r2SCAN+rVV10 gives CoIr<sub>2</sub>NiSi<sub>2</sub> (cobalt iridium nickel silicide) (I-4, No. 82) a formation energy of -0.37 eV/atom. PBEsol gives LuSbO<sub>4</sub> (P2/c, No. 13) a volume of 12.3 Å³/atom. PBEsol on HSE06 bands with spin–orbit coupling gives beta-GaS (P6<sub>3</sub>/mmc, No. 194) (uniaxial [0001] strain of -1.5%) an electron mobility at 300 K (mean over directions) of 51.87 cm²/(V s), an electron mobility at 300 K (along the stress) of 37.54 cm²/(V s), an electron mobility at 300 K (across the stress, on average) of 59.04 cm²/(V s), a hole mobility at 300 K (mean over directions) of 84.14 cm²/(V s), a hole mobility at 300 K (along the stress) of 193.9 cm²/(V s) and a hole mobility at 300 K (across the stress, on average) of 29.25 cm²/(V s). In the lab, unstrained GaS (P63/mmc) shows an electron mobility of 12 cm²/(V s) (Hall mobility) and a hole mobility of 80 cm²/(V s). HSE06 gives YScCu<sub>2</sub>Si<sub>2</sub> (yttrium scandium copper silicide) (Imm2, No. 44) a formation energy of -0.69 eV/atom. rev-vdW-DF2 predicts that Ba<sub>3</sub>Lu<sub>2</sub>O<sub>7</sub> (barium lutetium oxide) (I4/mmm, No. 139) (under 6 GPa) has a density of states within about 0.4 eV of the Fermi level of 0.817 states/eV per atom. r2SCAN gives HgZn<sub>3</sub>Se<sub>2</sub>Te<sub>2</sub> (Cm, No. 8) a volume of 27.2 Å³/atom. PBEsol predicts that Ti2NbAl3 (Cmmm) (remark: without LO-TO splitting) has a highest zone-center phonon frequency of 320 cm-1. r2SCAN gives BaAgZnAs<sub>2</sub> (barium silver zinc arsenide) (I-4m2, No. 119) (in the unit cell of BaCuZnAs<sub>2</sub>) a phonon-limited resistivity at 300 K of 51.3 μΩ cm. HSE06 gives K3NaTe4O10 (Pm) a calculated band gap of 3.39 eV. AM05 gives SrSn<sub>5</sub> intermetallic (P6/mmm, No. 191) a calculated band gap of 0.00 eV. HSE06 gives WTaRh<sub>6</sub> intermetallic (P-6m2, No. 187) (remark: doubtful: it includes the strain energy of another functional's geometry) a formation energy of -0.56 eV/atom. MS-B86bl gives YScInAl (P4mm) a volume of 23.1 Å³/atom. PET-OMat-S (machine-learned potential) predicts that Sc<sub>3</sub>In<sub>3</sub>GaN<sub>7</sub> (scandium indium gallium nitride) (R3m, No. 160) (+1% equibiaxial strain in (0001), other strain components zero) has an energy relative to the unstrained cell of 3.259 meV/atom and a mean in-plane stress, positive in tension of 4.295 GPa. HSE06 predicts that famatinite Cu3SbS4 (I-42m) (remark: doubtful) has a calculated smallest direct gap of 0.822 eV. Measurements on Cu3SbS4 (I-42m) find a band gap of 0.74 eV (famatinite, 298 K). r2SCAN+D3(BJ) predicts that 1T-HfSe<sub>2</sub> (uniaxial [0001] strain of -1%) (remark: without LO-TO splitting) has a highest zone-center phonon frequency of 223 cm-1. r2SCAN predicts that TiRuPtCu intermetallic (Pmmm, No. 47) has a lattice constant a of 3.498 Å, a lattice constant b of 3.876 Å, a lattice constant c of 4.065 Å, a density of 12.28 g/cm³ and a mean distance to the nearest neighbour of 2.611 Å.